{"formula": "strontium metatantalate", "sg": "C2/m, #12", "xc": "AM05", "remark": "doubtful: it includes the strain energy of another functional's geometry", "formation energy from the elements [eV atom⁻¹]": -2.94}
{"formula": "Zr4CoCu", "sg": "Cmmm, #65", "xc": "r2SCAN", "density [g/cm³]": 7.234, "nearest-neighbor distance averaged over all atoms [Å]": 2.796, "a-axis lattice constant [Å]": 4.581, "unit-cell parameter b [Å]": 10.70, "cell length c [Å]": 4.563, "⟨dNN⟩ (Co site, 8-fold coordination) [Å]": 2.800}
{"formula": "Ta3W4Mo", "sg": "Pmm2, #25", "xc": "r2SCAN+rVV10", "near-Fermi-level density of states (DOS, window half-width ≈ 0.2 eV) [states/eV per atom]": 0.771}
{"formula": "K5RbAu4BrCl", "sg": "Imm2", "xc": "PBEsol+D3", "formation energy referenced to the I4/mmm phases of Rb6Au4BrCl and K6Au4BrCl [meV atom⁻¹]": 0.848}